Computed values

Task: estimate the scalar-relativistic r2SCAN result for the carbon–silver neutral-atom pair in isolation (lowest electronic state found, positive if the Ag end is positive).
Answer: dipole moment (0.45 Å apart) -1.38 D, dipole moment (0.5 Å apart) -1.93 D, dipole moment (0.6 Å apart) -3.60 D, dipole moment (0.7 Å apart) -3.05 D, dipole moment (0.8 Å apart) -2.73 D and dipole moment (0.9 Å apart) -2.31 D

Task: estimate the r2SCAN+rVV10 result for the reaction Si-CH3 + HCl → Si-Cl + CH4 of one molecule with one Si-CH3 bond in non-crystalline SiC hydrogenated to 42 at.% H (cell formula Si40C44H60) (at one 1.87 Å bond picked for a low transition state, with the attacked Si bonded to 1 H and 3 C, and the leaving C to 3 H and 1 Si at angles of 107°, 112° and 114° to the bond) (remark: barely checked against measurements; the glass is a bond-switching model; probably about 0.2 eV too low, to judge by coupled cluster on molecules).
Answer: transition-state energy (relative to the free gas and the empty glass) 0.90 eV and activation barrier (from the molecule's lowest state beside the bond) 0.97 eV

Q: What does rev-vdW-DF2//r2SCAN+rVV10 give for Me2AlCl on H-terminated Ge(110) (one H per top-layer Ge atom) (coverage 0.74 per nm², intact) (remark: not checked against measurements)?
A: The adsorption energy (against half a free [AlMe2Cl]2 molecule) is 0.13 eV.

Task: estimate the ωB97M-V//ωB97X-D3(BJ) result for the gas-phase dissociation Ga(iPr)2⁺ → Ga(iPr)⁺ + iPr (remark: not checked against measurements).
Answer: dissociation energy at 0 K 2.41 eV

Q: What does r2SCAN-D4//ωB97X-D3(BJ) give for dissociative electron attachment to gas-phase PHBr yielding H⁻ and PBr (remark: not checked against measurements)?
A: The thermochemical threshold energy at 0 K is 2.31 eV.

Q: What does scalar-relativistic r2SCAN give for the tellurium–xenon neutral-atom pair in isolation (lowest electronic state found, spin-unrestricted)?
A: The expectation value of S² (2.4 Å apart) is 0.00, the expectation value of S² (2.6 Å apart) is 0.00, the expectation value of S² (2.8 Å apart) is 0.00, the expectation value of S² (3 Å apart) is 2.01, the expectation value of S² (3.25 Å apart) is 2.01 and the expectation value of S² (3.5 Å apart) is 2.01.

Task: estimate the ωB97X-D3(BJ) result for gaseous TeEtCl (name: chloro(ethyl)tellurium).
Answer: Te-C distance (center to ligand) 2.125 Å, Te-Cl distance 2.331 Å and C-Te-Cl angle 94 degrees

Task: estimate the r²SCAN result for an O atom (bonded to 1 In and 2 Zn; 3.41 Å from the defect) at an O vacancy holding one H (charge -1; as H on metal; the missing O was bonded to 1 In, 1 Ga and 2 Zn; nearest metals Ga at 1.9 Å, Zn at 2.4 Å, Zn at 2.5 Å, In at 2.9 Å and Ga at 3.4 Å) in melt-quenched amorphous InGaZnO4 (quench rate 270 K/ps) (remark: not checked against measurements; a learned potential made the glass; it may ionize in a larger cell; metals trap two of the electrons, and in HSE06 such forms are almost never as stable as charge +1; without the cell's charged background, about 0.2 eV higher per unit of positive charge; with the core hole its sign may differ).
Answer: initial-state O 1s binding-energy shift (relative to its element's mean in the defect-free film) -0.19 eV and initial-state O 1s binding-energy shift (relative to the same atom without the defect) 0.00 eV

Q: What does ωB97M-V//ωB97X-D3(BJ) give for gaseous CFI2⁺ (cation of: fluorodiiodomethyl radical)?
A: The ground-state spin multiplicity is 1.

Q: What does PBEsol + Kubo-Greenwood give for randomly placed Ti vacancies in TiSi2 (Cmcm) (3.0 per 100 lattice sites, or 9% of the Ti sites, atoms at rest, averaged over directions) (remark: not checked against measurements)?
A: The residual resistivity is 148 μΩ cm and the residual resistivity per defect concentration is 49 μΩ cm per % of sites.

Task: estimate the r2SCAN-D4//ωB97X-D3(BJ) result for the vapor-phase elimination of atomic O from TeO2Cl to give TeOCl (remark: not checked against measurements).
Answer: bond dissociation energy at 0 K 2.54 eV

Task: estimate the ωB97M-V/C-PCM//B3LYP-D4 with no outer waters result for the complexation of aqueous TaO(OH)3(H2O)2 by C5H8O2 to form Ta(C5H7O2)(OH)4 plus 2 H2O (ligand, in any protonation state: acetylacetonate) (remark: not checked against measurements, and ωB97M-V/SMD's mean absolute error on binding constants is 8.1 log units).
Answer: log10 of the equilibrium constant at 25 °C 10.9

Task: estimate the optB88-vdW//r2SCAN+rVV10 result for (dimethylamino)trimethylsilane adsorbed on amorphous WO3 with 4.1 OH per nm² (a model of tungsten's native oxide) (1.46 nm² cell) (remark: not checked against measurements; one patch of a glass that a learned potential made).
Answer: molecular adsorption energy (negative if bound) -1.01 eV

Q: What does r2SCAN+rVV10 give for monoclinic (P21/c) ZrO2 with Ba on 6.25% of the cation sites and compensating vacancies on 3.12% of the O sites (clamped to the polar phase's (111) plane at 0% biaxial strain, in its own lowest orientation, one quasi-random Zr30Ba2O62 cell) (remark: the monoclinic phase is strongly distorted)?
A: The density is 6.160 g/cm³ and the effective polar phonon frequency is 323 cm-1.

Q: What does harmonic transition-state theory on RPBE//rev-vdW-DF2 give for the reaction Mo((CH3)3CN)2(N(CH3)2)2* → Mo(CH3C(CH2)(CH3)N)((CH3)3CN)(N(CH3)2)2* + H* on Si-terminated Mo3Si(110) (remark: the reactant is unbound in this method, so this means little)?
A: The log10 of the forward rate constant in s⁻¹ (200 °C) is -2.5, the log10 of the forward rate constant in s⁻¹ (300 °C) is 0.2 and the log10 of the forward rate constant in s⁻¹ (400 °C) is 2.2.

Task: estimate the r2SCAN+rVV10 result for the ligand transfer F* + BCl3 → Cl* + BFCl2, which hands Cl to a top Sn atom (originally bonded to 6 F) on (001)-oriented SnF4 surface (1.65 nm² cell).
Answer: Cl-Sn distance at the transition state (a bond that the reaction forms) 2.95 Å, B-F distance at the transition state (a bond that the reaction forms) 1.67 Å, B-Cl distance at the transition state (a bond that the reaction breaks) 1.87 Å, F-Sn distance at the transition state (a bond that the reaction breaks) 2.00 Å and lower bound on the transition state's imaginary frequency 106 cm-1

Task: estimate the CCSD(T)//ωB97X-D3(BJ) result for gaseous SeCl (name: selenium monochloride) (remark: not checked against measurements).
Answer: vertical ionization energy 9.38 eV, adiabatic ionization energy 9.33 eV, vertical electron affinity 2.29 eV and anion vertical detachment energy 2.51 eV

Q: What does CCSD(T)//ωB97X-D3(BJ) give for the gas-phase dissociative ionization e⁻ + AlMe2Br → AlMe2 + Br⁺ + 2 e⁻ (remark: not checked against measurements)?
A: The thermochemical threshold energy at 0 K is 16.24 eV.

Task: estimate the r²SCAN result for Ta_Si in TaSi2 (P6222).
Answer: relaxation volume (243-site supercell) 8.9 Å³, distance from the defect atom to the nearest Si atom 2.65 Å, displacement of the Ta defect atom from the center of its site 0.14 Å and Bader charge of the Ta defect atom 0.66 e

Q: What does rev-vdW-DF2 give for the reaction CNH* → NH* + C* on Al/Co-terminated CoAl(110)?
A: The C-N distance in the transition state (breaking bond) is 1.83 Å, the magnitude of the transition state's imaginary frequency (rigid slab) is 405 cm-1, the net Bader charge on the adsorbate in the transition state is -2.20 e and the zero-point correction to the forward barrier is -0.01 eV.

Q: What does harmonic transition-state theory on rev-vdW-DF2 give for the reaction of W(OH)* with H* forming W* and H2O* on W(110) (remark: this method missed its lab check on barriers; the saddle is only one stage's, and another may be higher; DFT didn't follow the whole path)?
A: The log10 of the forward rate constant in s⁻¹ (200 °C, per site at unit coverages) is -7.7, the log10 of the forward rate constant in s⁻¹ (300 °C, per site at unit coverages) is -3.9, the log10 of the forward rate constant in s⁻¹ (400 °C, per site at unit coverages) is -1.2 and the log10 of the backward rate constant in s⁻¹ (300 °C, per site at unit coverages) is 9.8.

Task: estimate the rev-vdW-DF2 on r2SCAN+rVV10 geometries result for one HCl molecule in hydrogenated amorphous silicon carbonitride (SiCN:H) with 21% H (modelled as Si46N32C26H28) (at one cell's bottleneck, in a ring of 11 Si, 5 C and 6 N atoms, centred 1.77 Å from the nearest atom of the undisturbed glass, closest contact H to H 1.42 Å) (remark: not checked against measurements; the glass is a bond-switching model; for the intact gas, which may also react with the glass).
Answer: barrier to permeation (highest point of the easiest path through the glass, relative to the free gas) 0.90 eV

Q: What does HSE06 on r2SCAN geometries give for a Ga atom (bonded to 5 O at 1.91 to 2.03 Å) in amorphous In-Ga-O with In:Ga = 1:5 (defect-free, quenched sample 1) (remark: such values missed their lab check; a learned potential made the glass)?
A: The quadrupole coupling C_Q of ⁷¹Ga is 10.2 MHz.

Q: What does r2SCAN+rVV10 give for a 2-atom Mo cluster on monolayer WS2 (lowest flat-lying form)?
A: The shortest Mo-Mo distance within the cluster is 2.03 Å, the shortest distance to a surface S atom is 2.59 Å, the net Bader charge on the cluster is 0.56 e, the net Hirshfeld spin moment on the cluster is 0.1 μB and the adhesion energy against the free cluster frozen in this shape (positive if bound) is 1.23 eV.